With r2SCAN+D3(BJ), we obtain for C6NH6Br3 (space group P21/m) (-3% biaxial strain in the (001) plane) a reciprocal of the direction-averaged inverse hole effective mass of 2.609 m_e.
With r²SCAN, we obtain for tetragonal β-Bi$_2$O$_3$ (-0.5% (001) biaxial strain) (remark: doubtful) a reciprocal of the direction-averaged inverse hole effective mass of 2.662 m_e.
Calculations on ilmenite-type ZnSiO3 (space group R-3) (+2% biaxial strain in the (10-10) plane, other dimensions held) with HSE (remark: doubtful) yield a reciprocal of the direction-averaged inverse hole effective mass of 1.614 m_e.
Calculations on MgCu2F12 (space group P-4m2) (at 1 GPa) with r2SCAN+D3(BJ) yield a reciprocal of the direction-averaged inverse hole effective mass of 1.843 m_e.
Calculations on trigonal Sn$_3$Hf$_2$S$_4$Se$_6$ (space group P3m1) (-0.75% (0001) biaxial strain) with rev-vdW-DF2 (remark: doubtful: the gap is so narrow that the bands may be inverted) yield a reciprocal of the direction-averaged inverse hole effective mass of 0.272 m_e.
With r²SCAN, we obtain for LuScTa2O8 (space group P2) (+1.5% biaxial strain in the (100) plane, other dimensions held) a reciprocal of the direction-averaged inverse hole effective mass of 2.229 m_e, an energy relative to the unstrained structure of 5.113 meV per atom and an average of the two in-plane principal stresses (tension taken as positive) of 5.100 GPa.
Calculations on monoclinic ZnNiLa$_2$O$_6$ (space group C2/m) with vdW-DF-cx (remark: doubtful) yield a reciprocal of the direction-averaged inverse hole effective mass of 3.275 m_e.
Calculations on monoclinic ScO$_2$ (space group C2/m) (-1.2% (001) biaxial strain) with BLYP (remark: doubtful) yield a reciprocal of the direction-averaged inverse hole effective mass of 2.323 m_e.
Calculations on rhombohedral MnAg$_2$TeO$_6$ (space group R3) with r²SCAN (remark: doubtful) yield a reciprocal of the direction-averaged inverse hole effective mass of 2.137 m_e.
With LDA, we obtain for Se2S (space group P1) (-3.6% biaxial strain in the (001) plane, other dimensions held) a reciprocal of the direction-averaged inverse hole effective mass of 0.956 m_e.
Calculations on monoclinic Ti$_3$SrBa$_2$O$_9$ (space group Cm) with TPSS (remark: doubtful) yield a reciprocal of the direction-averaged inverse hole effective mass of 1.189 m_e.
With r²SCAN, we obtain for brannerite-type ZnV2O6 (space group C2/m) (remark: doubtful) a reciprocal of the direction-averaged inverse hole effective mass of 1.257 m_e.
With PBEsol+D3, we obtain for monoclinic C$_4$H$_9$N$_7$ (space group P2$_1$/m) (at a pressure of 8 GPa) (remark: doubtful) a reciprocal of the direction-averaged inverse hole effective mass of 4.726 m_e.
With GGA-PBEsol, we obtain for orthorhombic AlCdNO (space group Pmc2$_1$) a reciprocal of the direction-averaged inverse hole effective mass of 1.053 m_e.
Calculations on triclinic FeCuBr$_2$I$_2$ (space group P1) (-1% (010) biaxial strain) with HSE yield a reciprocal of the direction-averaged inverse hole effective mass of 2.057 m_e, a max. atomic spin moment m$_s$ of 3.928 Bohr magnetons, an energy relative to the unstrained structure of 0.349 meV per atom and an average of the two in-plane principal stresses (tension taken as positive) of -0.154 GPa.
Calculations on monoclinic ScSb$_3$Se$_4$Te$_2$ (space group Cm) (-3% [010] uniaxial strain) with LDA (remark: doubtful) yield a reciprocal of the direction-averaged inverse hole effective mass of 0.397 m_e.
With r²SCAN, we obtain for Cs3AuGe4 (space group Pmmn) (remark: doubtful) a reciprocal of the direction-averaged inverse hole effective mass of 0.480 m_e.
With PBEsol+D3(BJ), we obtain for monoclinic C$_2$H$_8$N$_2$ (space group P2$_1$/c) (remark: doubtful) a reciprocal of the direction-averaged inverse hole effective mass of 1.520 m_e.
Calculations on triclinic C$_8$H$_{12}$N$_4$ (space group P-1) with PBEsol+D3 (remark: doubtful) yield a reciprocal of the direction-averaged inverse hole effective mass of 9.200 m_e.
Calculations on triclinic BiCdAsO$_5$ (space group P-1) (-3% (001) biaxial strain) with r²SCAN (remark: doubtful) yield a reciprocal of the direction-averaged inverse hole effective mass of 1.762 m_e.
Calculations on tetragonal YAgF$_4$ (space group P4/mmm) (lattice parameters set to AgSbF$_4$ values) with r²SCAN (remark: doubtful) yield a reciprocal of the direction-averaged inverse hole effective mass of 7.998 m_e.
Calculations on rhombohedral In$_2$O$_3$ (sheared by +4.5% between the [1-100] and [11-20] axes) with r2SCAN+D4 (remark: doubtful) yield a reciprocal of the direction-averaged inverse hole effective mass of 1.467 m_e.
Calculations on trigonal ordered Mg$_{0.5}$Cd$_{0.5}$BeTe$_2$ (space group P3m1) with TASK yield a reciprocal of the direction-averaged inverse hole effective mass of 0.409 m_e.
Measurements on unstrained FeBiO3 (R3c) find an ordered moment of 3.8 μB (for Fe, approximate). With GGA-PBEsol, we obtain for rhombohedral FeBiO$_3$ (+1% (11-20) biaxial strain) a reciprocal of the direction-averaged inverse hole effective mass of 2.922 m_e, a max. atomic spin moment m$_s$ of 3.534 Bohr magnetons, an energy relative to the unstrained structure of 1.162 meV per atom and an average of the two in-plane principal stresses (tension taken as positive) of 1.521 GPa.